First-principles data

Formula, Symmetry, System, Theory, Net magnetic moment [μB per atom]
Sc2Co3Ga, P6_3/mmc, "(10-10)-oriented surface, film thickness 12.9 Å", DFT-r2SCAN, 0.65